HSE gives the (100) surface of Mg6NiO8 (Fm-3m) (ending in Mg2NiO4 over O, from the bulk band edges) an ionization potential (IP) of 6.97 eV. r2SCAN+rVV10 predicts that a C8H4O4Sn(001) slab (C2) (top layer H, then H and C, from the bulk band edges) has an electron affinity (EA) of 2.57 eV. r²SCAN gives the (010) surface of orthorhombic SrSnO3 (Pnma) (ending in O over Sn, from the bulk band edges) an electron affinity (EA) of 3.63 eV. r2SCAN+U predicts that the (110) surface of FeSO4 (Pnma) (ending in O over O, from the bulk band edges) has an ionization potential (IP) of 7.12 eV. r2SCAN with HSE06 band edges predicts that interstitial Hf in Hf3TiO8 (I-42m) (remark: further charges may be stable) has a number of unpaired electrons in the +4 charge state of 0.00, a number of unpaired electrons in the +3 charge state of 1 and a number of unpaired electrons in the +2 charge state of 0.00. r2SCAN+rVV10 predicts that a Tl5Se2I(101) slab (I4/mcm) (top layer a half-occupied layer of Tl, then Se, from the bulk band edges) has an electron affinity (EA) of 3.23 eV. HSE gives a CeB2O4Cl(011) slab (P-1) (top layer O, then BO, from the bulk band edges) an electron affinity (EA) of 2.43 eV. r²SCAN gives an ordered W0.75Mo0.25(011) slab (P2/m) (top layer W, then W and W) an E_vac − EF of 4.45 eV.